Calculated properties

With r2SCAN+rVV10, we obtain for the reaction O-Zr(NMe2)3* + H → O-Zr(NMe2)2* + HNMe2 (ligand's removal by a hydrogen atom; following O-H* + Zr(NMe2)4 → O-Zr(NMe2)3* + HNMe2; the grafted Zr is bonded to one O and one OH of the surface) on α-cristobalite SiO2(101) with 4.9 single Si-OH groups per nm² (A = 1.63 nm² per surface cell) (remark: not checked against measurements; a lower path may exist) an energy of the transition state above the separated reactants of -0.46 eV.
Calculations on an O atom (bonded to 2 In and 1 Ga at 1.81 to 2.20 Å) in amorphous oxide with a metal composition of In:Ga:Zn = 4:1:1 (undefected host, quenched structure no. 3) with r2SCAN (remark: such values missed their lab check; a learned potential made the glass) yield an electric quadrupole coupling constant C_Q of the O-17 nucleus of -3.54 MHz and an electric field gradient asymmetry parameter of 0.68.
With HISS + one-dimensional multiphonon theory with HSE06 coupling, we obtain for Mn on Hf's site in monoclinic HfO2 in P21/c (net spin 4 μB at charge +1 and 3 μB at charge 0) (remark: the spin is unsure; the host also self-traps holes; other routes probably dominate; such values missed their lab check badly, and real capture can be far faster) a hole capture cross section by direct multiphonon emission at room temperature for the defect in charge state 0 of 5e-17 cm².
Calculations on an ordered monolayer of the phosphonic acid C4H11O3P (R-PO(OH)2 → RPO3H* + ½ H2, R = butyl) on bare Ag(111) with r2SCAN+rVV10 on rev-vdW-DF2 geometries (remark: not checked against measurements; a small difference, which magnifies errors) yield a ΔE per added molecule (3.47 → 3.97 molecules/nm², ΔE < 0 favorable) of -2.0 eV and a ΔE per added molecule (3.97 → 4.63 molecules/nm², ΔE < 0 favorable) of -1.1 eV.
With rev-vdW-DF2, we obtain for Ag5 cluster adsorbed on clean MgO(100) (non-reacted adsorption configuration) (remark: the same calculation in r2SCAN+rVV10 missed its lab check) an energy of the heaped or upright form less the flat-lying form of 0.02 eV.
With harmonic transition-state theory on optB88-vdW//rev-vdW-DF2, we obtain for the reaction cyclo[CH2CH2CH2CH2CH2CH]* → cyclo[CH2CH2CH2CH2CHCH]* + H* on Ru/Si-terminated CsCl-type RuSi(110) (remark: the same calculation in rev-vdW-DF2 missed its lab check on barriers) a log10 k_fwd (s⁻¹) at 200 °C of 3.2, a log10 k_fwd (s⁻¹) at 300 °C of 5.1, a log10 k_fwd (s⁻¹) at 400 °C of 6.4 and a log10 of the reverse rate constant in s⁻¹ at 300 °C, per site at unit coverages of 5.2.
Calculations on the point defect Al_La in hexagonal La2O3 (charge +1, spin 1/2, about Cs symmetry, nucleus: La with 7 O at 2.35 to 2.77 Å, 4.98 Å from the atom with the most spin, mean of 2 alike) with r2SCAN on HSE06 geometries (remark: the isotropic part lacks core polarization) yield a ¹³⁹La isotropic hyperfine coupling constant of 2.05 MHz and a ¹³⁹La dipolar hyperfine term A_dip (A∥ = A_iso + 2A_dip) of 1.16 MHz.
Calculations on diffusion of the Al self-interstitial along the metastable form of the Σ5 (310)[001] symmetric tilt grain boundary in θ-CuAl2 with RPBE (remark: not checked against measurements; metastable, as the host can rebuild around the defect; the defect's lowest form includes an antisite, and might come apart) yield a defect segregation energy with respect to bulk CuAl2 (negative = bound) of -1.15 eV.